a bilayer of BiTeI (Te-Bi-I from the bottom) on BiTeI (I-Bi-Te from the bottom) in AcB CbA stacking (sites lettered from the bottom, anions in capitals) was studied in LDA (remark: not checked against measurements), where its van der Waals gap (distance between facing atomic planes) equals 3.047 Å, its interlayer shear frequency ωS in the rigid-layer model equals 11.4 cm^-1 and its rigid-layer LBM frequency equals 25.0 cm^-1.
Within DLPNO-CCSD(T)/CBS//B3LYP-D4 plus ωB97M-V/SMD solvation, aqueous acid attack by H3O⁺ on cluster-modeled SiO2 (SiF3-OSi(OH)3) with hydrolytic Si-O bond rupture (no added explicit waters, c(etchant) = 1 mol dm⁻³, via an associative pathway) (remark: this method missed its lab check; with so few waters the barrier may be far off) is found to have a ΔG‡(25 °C, largest rise from reactants or any earlier minimum) of 117.0 kJ mol⁻¹ and a log10 k (Eyring, per bond, k in s⁻¹, 25 °C, 1 M etchant) of -7.7.
The etch step COF2(g) → COF (on 1 Hf and 1 O) + F (on 2 Hf), with the surface's O-Hf formed, and Hf-O and O-Hf parted (COF2 breaking its C-F bond) on clean amorphous HfO2 surface (simulation cell with a 1.19 nm² cross-section parallel to the surface) was studied in ωB97M-V//r2SCAN+rVV10 (remark: not checked against measurements; one patch of a glass that a learned potential made), where its reactant adsorption energy before reaction (negative means binding) equals -1.18 eV and its ΔE_rxn (separated reactants → product) equals -2.95 eV.
Within HSE06 on r2SCAN geometries, a Ga atom (bonded to 5 O; to 4 O without the defect; 3.58 Å from the defect) at an O vacancy (charge +2; the missing O was bonded to 2 Ga and 1 Zn; nearest metals Ga at 2.0 Å, Ga at 2.1 Å, Zn at 2.5 Å, Ga at 3.6 Å and Zn at 3.7 Å) in amorphous GaZnO_x (Ga/Zn = 5/1) (remark: such values missed their lab check; a learned potential made the glass) is found to have a ⁷¹Ga NMR quadrupolar coupling parameter C_Q of 9.0 MHz.
Within r2SCAN+rVV10, a Si atom (in Cl5Si2; bonded to 3 Cl and Si) of the adsorbed product of the step Si-H* + Si2Cl6 → Si-Si(SiCl3)Cl2* + HCl (SiCl3 = trichlorosilyl) on Si0.5Ge0.5(100)-(2×1) slab whose dimer atoms each carry one H (at a coverage of 0.82/nm²) (remark: one random arrangement of the alloy; the product may have lower forms) is found to have a min. Si-Cl bond distance of 2.03 Å, a maximum Si–Cl bond length of 2.05 Å, a silicon–silicon bond length of 2.33 Å and a vertical distance above the highest heavy atom of the adsorbate-free surface of 3.8 Å.
Within PBEsol ΔSCF on r2SCAN+rVV10 geometries, a C atom (bonded to H, N and C; one of 2 alike) of intact adsorbed pyridine on anatase TiO2(101) fluorinated to 5.2 terminal and 5.2 bridging F per nm² (at a coverage of 0.86/nm²) (remark: its lab check passed, but had no case like this) is found to have a C 1s binding energy (referenced to the vacuum level of the adsorbate-free surface, calibrated to one measured line) of 292.06 eV.
Within LAK on r2SCAN geometries, a Ga atom (neighbours O at 1.84, 1.85, 1.86 and 1.88 Å; nearest metal Ga at 3.16 Å; 2.27 Å from the defect) at an O vacancy (charge +2; the missing O was bonded to 1 In and 2 Ga; nearest metals Ga at 1.9 Å, In at 2.2 Å, Ga at 2.3 Å, Ga at 3.2 Å and Ga at 3.3 Å) in amorphous InGaO_x (In/Ga = 1/5) (remark: such values missed their lab check; a learned potential made the glass) is found to have a ⁷¹Ga NMR quadrupolar coupling parameter C_Q of 20.2 MHz and an EFG tensor asymmetry of 0.48.
The band of the umbrella of CH3 bonded to N (6 modes per cell) at the reacting site before the step O-Mo(NMe2)3* → O-MoH(NMe2)2* + MeN=CH2 (earlier: Mo(NMe2)4 binds at O-H and loses NMe2 as HNMe2) on α-cristobalite SiO2(101) with 4.9 single silanols per nm² (1.6 nm² cell) was studied in r2SCAN+rVV10 (remark: such values missed their lab check in r2SCAN+rVV10), where its min. harmonic freq. in the band equals 1405 cm^-1 and its highest harmonic frequency in the band equals 1449 cm^-1.
perovskite BaTiO3 with 2 Sr for Ba and 2 Hf for Ti in 8 formula units (one quasi-random cell, stress-free, space group Cm) was studied in r2SCAN+rVV10 (remark: not checked against measurements), where its ⟨Sr–X⟩ bond length equals 2.795 Å, its min. Sr bond length equals 2.674 Å, its effective coordination number (ECoN) of Sr equals 11.4, its largest Sr displacement magnitude u_max from ideal positions equals 0.18 Å, its ⟨Ba–X⟩ bond length equals 2.858 Å and its min. Ba bond length equals 2.772 Å.
the gas-phase silylation ScCl3 + Si2Cl6 → Sc(SiCl3)Cl2 + SiCl4 was studied in r2SCAN-D4//ωB97X-D3(BJ) (remark: not checked against measurements; an atom bridges the metal and another atom in the product), where its H(products) − H(reactants) at 298 K equals 59.6 kJ mol⁻¹.
a 4-atom Au cluster on monolayer 1T-SnS2 (lowest form found, unreacted with the surface) was studied in r2SCAN+rVV10 (remark: this method missed its lab check; rests on an intact structure that is metastable against reacting with the surface), where its per-atom dissociation energy of the supported cluster into isolated adatoms equals 0.84 eV and its energy cost of splitting off one atom as an isolated adatom equals 0.85 eV.
Within RPBE//r2SCAN+rVV10, the etch step *ZnF2 + HCl(g) → *ZnF2-Cl + H (on 1 F), where Cl is shared with Zn (HCl splitting its H-Cl bond) on wurtzite-structure ZnO(0001) fluorinated with 5.6 bridging F/nm² (computational cell spanning 1.08 nm² in the surface plane) (remark: not checked against measurements; other bonds change too; the polar slab has an unscreened field; the product isn't quite the equation's) is found to have a ΔE (separated reactants → product) of -0.53 eV.
Within harmonic transition-state theory on r2SCAN+rVV10//rev-vdW-DF2, the elementary step CH3CH2I* → CH2CH2I* + H* on Cl-covered Ir(111) with 7.8 preadsorbed Cl atoms per nm² (1.03 nm² of surface per periodic cell) (remark: the same calculation in rev-vdW-DF2 missed its lab check on clean surfaces' barriers; the barrier may be too high, as the path starts above the reactants' lowest state; the layer rearranges into a higher form than its reference, and a lower one may exist; the search may have missed a lower arrangement of the layer) is found to have a log10(kf/s⁻¹) at 200 °C of -0.2, a log10(kf/s⁻¹) at 300 °C of 2.0, a log10(kf/s⁻¹) at 400 °C of 3.5, a log10 of the site-normalized backward rate constant in s⁻¹ at unit coverages, 300 °C of 11.8 and a log10(sr) at 300 °C, with sr the reactive sticking coefficient without blocking by the layer of -10.1.
Within ωB97X-D3(BJ), Nb(N(CH3)2)5(g) + H(g) → Nb(CH3NCH2)(N(CH3)2)4(g) + H2(g) is found to have a ΔS‡(298 K, 1 bar) relative to separated reactants on the doublet surface of -87.8 J/(mol K) and a ZPVE term in the enthalpy barrier for the doublet channel with respect to infinitely separated reactants of -5.7 kJ mol⁻¹.
Within HISS + one-dimensional multiphonon theory with HSE06 coupling, the B-vacancy pair (B_{Al}–v_{N}) in AlN (total magnetic moment 0 μB for q = +1 and 1 μB for q = 0) (remark: other routes probably dominate; such values missed their lab check badly, and real capture can be far faster) is found to have a direct non-radiative multiphonon capture cross-section for electrons at 300 K, defect initially in charge state +1 of 3.7e-17 cm².
The Cd-Mg pair (Cd_{Ga}–Mg_{Ga}) in GaP (lowest-energy structure taken separately for each charge) was studied in DD-r2SCAN (remark: the pair may not be bound; not checked against measurements), where its minimum principal component of the elastic dipole tensor, charge state -2, Fermi level at the valence band maximum (positive for expansion) equals 8.6 eV, its intermediate principal value of the force dipole tensor (elastic dipole, positive for dilation of the crystal) in the -2 charge state, EF at the valence band top equals 9.6 eV and its most positive principal value of the elastic dipole tensor for charge state -2, Fermi level pinned at the VBM (positive for an expansive defect) equals 10.2 eV.